DFT results

Compound; Case; Theory; Remark; Uncorrected reaction energy for adding oxygen to the stoichiometric interface from O2 at 0 K [eV per O added]
polar Pca2_1 Hf0.5Zr0.5O2(001) slab between the Ti faces of two TiN(111) electrodes shorted together; 8 cation layers thick, ordered alloy, rock-salt TiN strained to match the film, abrupt interfaces, single domain, polarization referenced to cubic fluorite, 1/2 extra O per outermost cation at the top interface, polarization pointing toward that interface; r2SCAN+rVV10; "not checked against measurements; the reference film became distorted at an interface; includes any change in the interface's reconstruction"; -5.46
MFM capacitor at V = 0 (film: Pca21 Hf0.5Zr0.5O2 (001), both electrodes: W (110)); 8 cation planes thick, ordered alloy, bcc W strained to fit the film, abrupt single-domain model, polarization counted from cubic fluorite, with 1 O added for each outermost cation at its top interface, polarized toward the top interface; PBEsol on r2SCAN+rVV10 geometries; "not checked against measurements; includes any change in the interface's reconstruction"; -3.84